DFT results

Task: estimate the SCAN+rVV10 result for GeHf2O8Zr [C222, #21].
Answer: calculated bandgap energy 4.55 eV

Task: estimate the HSE12s result for CaSbY [P4/nmm, #129] (same cell size and shape as CaScSb).
Answer: calculated bandgap energy 0.00 eV

Task: estimate the DSH result for Bi2CaO6Sr [R3, #146].
Answer: calculated bandgap energy 4.32 eV

Task: estimate the HSE06 result for GaAl2P2As [I-4m2] (+4.5% biaxial strain in the (001) plane, other dimensions held).
Answer: calculated bandgap energy 2.06 eV